According to r2SCAN meta-GGA, Ta2Nb8O7 [P4/mmm] has a shear modulus of 94 GPa and a modulus of elasticity of 250 GPa.
At the r²SCAN+rVV10 level, GeSiN2 [P3m1] shows a magnetic moment of 0.00 μB/atom.
At the Boltzmann equation in r²SCAN level, Mo3Al4Mn2BeMgO16 [P3m1, no. 156] (temperature: 300) shows a r2SCAN Boltzmann-equation mean phonon linewidth relative to frequency at 300 K of 1.00 % and a Wigner coherence term as a fraction of the total lattice thermal conductivity at 300 K (r2SCAN, Boltzmann transport) of 3.89 %.
At the r²SCAN+rVV10 level, triclinic IrTe2 shows a signed spin polarisation of the current (majority +, minority −) of 0.00 %, a √⟨v_F²⟩ of 5.87 10⁵ m/s, a lowest intraband plasma frequency over all polarization directions of 1.80 eV, a resistivity–mean free path product of 28.1 10⁻¹⁶ Ω m², a resistivity times electron mean free path along the axis where the product is smallest of 16.2 10⁻¹⁶ Ω m² and a resistivity scaling figure of merit ρ0 × λ (worst axis) of 84.0 10⁻¹⁶ Ω m².
According to r2SCAN meta-GGA, NbV2O3 [P4/mmm] has a width of the photon-energy interval showing hyperbolic behaviour of 0.00 eV, a chroma √(a*² + b*²) of 6, a perceptual lightness L* of 77, an a* value of -1, a b* (yellowness/blueness) of 5 and a lowest of the three principal plasma energies of 2.59 eV.
At the HSE06 hybrid DFT level, SnSr3I2 [C2/m, no. 12] shows a calculated Eg^dir of 0.90 eV.
According to phonons at Γ and the response to a field (r²SCAN+rVV10), InSbSe3 [C2/m, no. 12] (temperature: 600, bands: hse06, carriers: electrons, doping: 19) has a static dielectric constant used in AMSET of 32.6 and an effective energy of the polar optical phonons of 20 meV.
According to r²SCAN+U, Mg8Ni3Mn2O13 [P-1] has a cell volume per atom of 9.5 Å³ per atom.
According to Ziman's formula (on r²SCAN's electron-phonon coupling, with PBEsol's spin-orbit correction), Th2YH6 [P-3m1, no. 164] (spin-orbit: if heavy) has a r2SCAN phonon-limited temperature coefficient of resistivity α at 300 K with any correction for spin-orbit coupling of 0.418 % per K.
According to r²SCAN+rVV10, a (101)-oriented PbCsF3 surface [P4mm, no. 99] has a surface energy γ of 0.20 J m⁻².
At the r²SCAN+rVV10 level, TmMgAgSb2 [P3m1] shows a shear modulus of 31 GPa and a modulus of elasticity of 80 GPa.
At the r2SCAN meta-GGA level, AlRe2W [Fm-3m, no. 225] shows a formation enthalpy of -0.18 eV/atom.
At the HSE06 hybrid DFT level, Mg4CuAg3Sb4 [I-42m] shows a phonon MFP at 50% of cumulative κL at 300 K from the HSE06 Boltzmann transport equation of 33.3 nm and a proportion of heat-carrying phonon scattering due to 4-phonon interactions at 300 K (Peierls-Boltzmann equation, HSE06 hybrid functional) of 15.2 %.
At the Boltzmann equation in r²SCAN+U level, NiCu2O3 [Pmmn, no. 59] (remark: without scattering by spins) shows a ratio of κph along the most conductive direction to that along the least conductive (300 K, Boltzmann equation, r²SCAN+U) of 1.63, a lowest directional κL at 300 K (r2SCAN+U, phonon BTE) of 15.59 W/mK and an isotropically averaged lattice contribution to the thermal conductivity at 300 K (DFT+U, r2SCAN functional) of 20.4 W/mK.
At the r2SCAN meta-GGA level, the (111) surface of NiSO4 [Cmcm] shows a surface energy γ of 0.70 J m⁻².
At the r2SCAN meta-GGA level, NbKO2F [P4/mmm, no. 123] shows an ωp (E ∥ a) of 4.46 eV, a plasma frequency ωp along b of 4.46 eV and a plasma frequency along the c axis of 0.13 eV.
According to r2SCAN meta-GGA, HgBe2Te3 [Fdd2] has a shear modulus of 29 GPa and a modulus of elasticity of 73 GPa.
At the HSE06 hybrid DFT level, NaSiP3 [P-42_1m, no. 113] shows a calculated bandgap of 1.57 eV.
According to HSE06 hybrid DFT, Pb4PoTe3 [Pm-3m, no. 221] has a calculated Eg^dir of 0.69 eV.
According to r²SCAN+U, AlMnCdF7 [P2_1/m, no. 11] has a shear modulus of 31 GPa and a modulus of elasticity of 78 GPa.
According to r²SCAN+rVV10, the (010) surface of (C2H6)(CH4)(HCl)2(PCl2F) [P1, no. 1] has a surface energy γ of 0.07 J m⁻².
At the r2SCAN meta-GGA level, MgSc3B8 [P6/mmm, no. 191] shows a density ρ of 3.42 g/cm3, an E_hull (compound itself excluded from the hull) of 8 meV per atom, a cohesive energy (E_coh) of 5.99 eV/atom and a N(EF) of 0.32 per eV per atom.
At the r²SCAN+U level, NiMgO2 [R-3m, no. 166] (temperature: 300, grain: 20) (remark: without scattering by spins) shows a lattice thermal conductivity along the most conductive direction at 300 K (BTE, r2SCAN+U) of 27.36 W/mK, a directionally averaged isotopically pure lattice thermal conductivity κ_lat at 300 K from the Boltzmann transport equation with r²SCAN+U of 27.37 W/mK, a r2SCAN+U phonon thermal conductivity in the a direction at 300 K from Boltzmann transport theory of 27.36 W/mK, a lattice thermal conductivity along the b axis at 300 K (BTE, r2SCAN+U) of 27.36 W/mK and a phonon thermal conductivity in the c direction at 300 K from the BTE with r2SCAN+U force constants of 22.69 W/mK.
According to r2SCAN meta-GGA, Nb4WSi3 [I4/mcm] has a signed spin polarisation of the current (majority +, minority −) of 0.00 %, a lowest intraband plasma frequency over all polarization directions of 2.79 eV, a largest principal plasma frequency of 3.44 eV, a resistivity–mean free path product of 17.5 10⁻¹⁶ Ω m², a resistivity times electron mean free path along the axis where the product is smallest of 13.7 10⁻¹⁶ Ω m² and a resistivity scaling figure of merit ρ0 × λ (worst axis) of 20.4 10⁻¹⁶ Ω m².
At the HSE06 with independent particles, at long wavelengths level, AlCu2Ge2Si2BAs8 [P-4, no. 81] (wavelength: 193) shows a HSE06 independent-particle refractive index in the long-wavelength limit of 3.42 and a HSE06 independent-particle birefringence in the long-wavelength limit of 0.002.
At the strained cells' levels (r²SCAN, without spin-orbit coupling) level, In4Se3 [Pnnm, no. 58] (temperature: 600, bands: hse06, carriers: electrons, doping: 19) shows an electron DP constant of 2.1 eV.
According to r²SCAN with the coupling to phonons, NiTc7 [P-6m2, no. 187] (spin-orbit: if heavy) has a Sommerfeld coefficient γ (r2SCAN, SOC-corrected where applicable) of 38.94 mJ/(mol K²).
According to r2SCAN meta-GGA, Lu2CrThO8 [P-42m] has a density ρ of 7.94 g/cm3, an E_hull (compound itself excluded from the hull) of 16 meV per atom and a cohesive energy (E_coh) of 6.66 eV/atom.
At the DFT (PBEsol) level, Al2CuNi [P4/mmm, no. 123] shows a cell volume per atom of 12.2 Å³ per atom.
At the r²SCAN, from the optical spectrum level, OsB [P-6m2] shows a Drude plasma frequency of 6.57 eV.
According to BSE on r²SCAN, SbNOF6 [P1, no. 1] has a linear dichroism at the O 1s absorption edge of 15.33 Mb and an energy of the first O K-edge peak below the conduction band minimum (BSE) of 7.7 eV.
At the r²SCAN+U, with HSE06's ε∞ level, V2CrAlO8 [C2/m, no. 12] shows a highest Γ-point phonon frequency including LO–TO splitting of 1068 cm⁻¹ and a birefringence in the static limit of 0.14.